Calculated properties

r2SCAN+rVV10 run on Pm-3m BaMoO3 (100) on a P21/c La2SiO5 (10-1) substrate (remark: this method failed a lab check: work of separation) finished: interface separation energy = 1.40 J m⁻²
r2SCAN+rVV10 run on I4/mmm Th2N2Te (101) on a P-1 In4Sn3O12 (001) substrate finished: interface separation energy = 1.62 J m⁻², shortest film–substrate distance = 2.00 Å, potential step due to the interface dipole = -2.13 eV
r2SCAN+rVV10 run on P-3m1 Ta2C (0001) on a P42/nmc Nb4O5 (100) substrate, coincidence cell 2 finished: interface separation energy = 3.92 J m⁻², shortest film–substrate distance = 2.04 Å, work function of the film minus that of the substrate = 0.808 eV
r2SCAN+rVV10 run on Pnma Bi2S3 (100) on a P63mc PbI2 (0001) [4H polytype] substrate finished: interface separation energy = 0.187 J m⁻², shortest film–substrate distance = 3.72 Å, potential step due to the interface dipole = 0.125 eV